EuThF<sub>6</sub> in Cmme was studied in r2SCAN, where its calculated E<sub>gap</sub> equals 1.11 eV.